First-principles data

HSE06 on r2SCAN geometries gives an O atom (bonded to 2 Ga and 1 Zn; to 2 Ga and 2 Zn without the defect; 1.62 Å from the defect) at interstitial H (charge -1; as a hydroxyl; nearest metals Zn at 2.3 Å, Zn at 2.4 Å, Ga at 2.7 Å, Zn at 2.7 Å and Ga at 2.7 Å) in a-InGaZnO (In:Ga:Zn = 2:2:1) (remark: such values missed their lab check; a learned potential made the glass; the structure isn't a minimum in HSE06; metals trap two of the electrons, and in HSE06 such forms are almost never as stable as charge +1; the sign means little, as η is near 1) a C_Q (e²qQ/h) of ¹⁷O of -3.74 MHz.